Simulation summary

compound  symmetry  case  theory  remark  substitution energy [eV]
HfTiAsP  P63mc  Te substituting for P, 1 in 8  PBEsol  -  2.28
CdGa5Al5O16  Cm  Ge replacing Ga (site 3 of 4), on 1 of 5 sublattice sites  BEEF-vdW  doubtful: it includes the strain energy of another functional's geometry  2.22
SnHg3Se4  I-42m  Au substituting for Hg (site 2 of 2), 1 in 12  rev-vdW-DF2  doubtful: it includes the strain energy of another functional's geometry  0.39
Ti4In2C  I41/amd  Mo substituting for Ti (13-fold site), 1 in 16  LDA  doubtful: it includes the strain energy of another functional's geometry  0.94
Ti2Sn  P63/mmc  Co replacing Sn, on 1 of 12 sublattice sites  r2SCAN  doubtful  1.02
Re2SSe3  P-1  Br replacing Se (site 2 of 3), on 1 of 18 sublattice sites  PET-OMat-S+D3(BJ) (machine-learned potential)  -  0.16
TiGeO4  P21212  Sb substituting for Ge, 1 in 8  HSE06  doubtful: the run may have ended in a false, metastable or unconverged electronic or spin state  2.10
4Hb-TaSe2  P63/mmc  Ge replacing Se (site 1 of 2), on 1 of 24 sublattice sites  r²SCAN+rVV10  -  2.27
MnHfF6  Fm-3m  Nb replacing Hf, on 1 of 4 sublattice sites  PBEsol  -  4.20
Ti3Sn  Pm-3m  Cd replacing Sn, on 1 of 8 sublattice sites  HSE06  -  1.53
TiPdSi  Pnma  Mg replacing Ti, on 1 of 8 sublattice sites  PBEsol  -  1.40
Zn3V2O8  Cmce  Ti replacing Zn (site 2 of 2), on 1 of 6 sublattice sites  r²SCAN+D3(BJ)-ATM  -  -2.95
Sc3In3Ga2N8  Pm  Sn replacing In (site 3 of 3), on 1 of 6 sublattice sites  r²SCAN+SOC  doubtful: it includes the strain energy of another functional's geometry  1.11
In3Se4  R-3m  Ti replacing In (3-fold site), on 1 of 12 sublattice sites  r2SCAN  doubtful: it includes the strain energy of another functional's geometry  -1.08
WFeCo2  P4/mmm  Mo replacing W, on 1 of 8 sublattice sites  PBEsol  -  0.16
ZrSe2  P63/mmc  I substituting for Se (site 2 of 2), 1 in 24  LDA  doubtful: it includes the strain energy of another functional's geometry  -0.49